compound; space group; functional; DOS near E_F (about ±0.2 eV) [states/eV per atom]; Fermi velocity averaged over the Fermi surface [10⁵ m/s]
AgPtMg2; P4/mmm; LDA; 0.317; 8.321